Computed values

At the r²SCAN level, neutral V_Ga in tetragonal GaNi4Fe3 in I4/mmm (32-atom cell, from the pure elements) shows an E_f of 2.01 eV.
At the PET-OMat-S (machine-learned potential) level, a neutral B interstitial in NbFe2Pd9 in P4/mmm (48-atom cell, from the pure elements) (remark: not the ground state) shows an E_f of 0.16 eV.
According to HSE06, a neutral Se vacancy in MnNiSe2O8 in P-3m1 (36-atom cell, from the pure elements) (remark: not the ground state; doubtful: it includes the strain energy of another functional's geometry) has an E_f of 9.82 eV.
According to PBEsol, neutral V_Pd in cubic AuPdTi6 in Pm-3 (32-atom cell, from the pure elements) has an E_f of 4.24 eV.
At the r²SCAN level, a neutral In-on-Ga antisite in Zr2InGa2 in P4/mbm (30-atom cell, from the pure elements) shows an E_f of 1.12 eV.
According to SCAN+rVV10, a neutral Se vacancy (site 5 of 6) in Ga8TeSe6S in P3m1 (48-atom cell, from the pure elements) (remark: doubtful: it includes the strain energy of another functional's geometry) has an E_f of 3.07 eV.
At the MS-B86bl level, neutral V_Te (2-fold site) in monoclinic As2Te5 in C2/m (35-atom cell, As-rich) (remark: doubtful: it includes the strain energy of another functional's geometry) shows an E_f of 0.46 eV.
According to PBEsol, neutral V_Au (next to 1 Au and 11 Cu) in orthorhombic Cu13Au3 in Amm2 (32-atom cell, Au-rich) has an E_f of 1.55 eV.